DFT results

When HfWC (P31m) is calculated with DFT-PBEsol, the elastic constant C33 is 461.7 GPa, the elastic constant C44 is 145.6 GPa and the Poisson's ratio (Hill average) is 0.273.
When Zr2WSi2 (P4/mbm) is calculated with DFT-PBEsol, the elastic constant C33 is 262.4 GPa, the elastic constant C44 is 146.2 GPa, the Poisson's ratio (Hill average) is 0.228, the longitudinal speed of sound in a polycrystal is 6.418 km/s, the transverse speed of sound in a polycrystal is 3.810 km/s and the elastic Debye temperature is 491.6 K.
When LaIrSb (P-62m) is calculated with DFT-r2SCAN, the elastic constant C33 is 156.6 GPa, the elastic constant C44 is 47.76 GPa, the Poisson's ratio (Hill average) is 0.365, the longitudinal speed of sound in a polycrystal is 3.778 km/s, the transverse speed of sound in a polycrystal is 1.742 km/s and the elastic Debye temperature is 204.9 K.
We ran DFT-PBEsol on V4W (R-3m, #166) and found that its elastic constant C33 is 281.1 GPa, its elastic constant C44 is 71.45 GPa, its Poisson's ratio (Hill average) is 0.384, its longitudinal speed of sound in a polycrystal is 5.538 km/s, its transverse speed of sound in a polycrystal is 2.404 km/s and its elastic Debye temperature is 339.7 K.
When CaAg2In (P63/mmc) is calculated with DFT-PBEsol, the elastic constant C33 is 95.73 GPa, the elastic constant C44 is 22.55 GPa, the Poisson's ratio (Hill average) is 0.317, the longitudinal speed of sound in a polycrystal is 3.774 km/s, the transverse speed of sound in a polycrystal is 1.952 km/s and the elastic Debye temperature is 232.3 K.
When Ti3Cu4Si2 (P-62m) is calculated with DFT-PBEsol, the elastic constant C33 is 237.3 GPa, the elastic constant C44 is 115.5 GPa, the Poisson's ratio (Hill average) is 0.272, the longitudinal speed of sound in a polycrystal is 6.667 km/s, the transverse speed of sound in a polycrystal is 3.729 km/s and the elastic Debye temperature is 521.6 K.
When Ti3Ir2NiGa3 (P-62m) is calculated with DFT-r2SCAN, the elastic constant C33 is 279.9 GPa, the elastic constant C44 is 104.5 GPa, the Poisson's ratio (Hill average) is 0.282, the longitudinal speed of sound in a polycrystal is 5.603 km/s, the transverse speed of sound in a polycrystal is 3.089 km/s and the elastic Debye temperature is 419.9 K.
When Al2MgPt5 (I4/mmm, #139) is calculated with DFT-PBEsol, the elastic constant C33 is 264.1 GPa, the elastic constant C44 is 95.34 GPa, the Poisson's ratio (Hill average) is 0.325, the longitudinal speed of sound in a polycrystal is 4.536 km/s, the transverse speed of sound in a polycrystal is 2.312 km/s and the elastic Debye temperature is 315.1 K.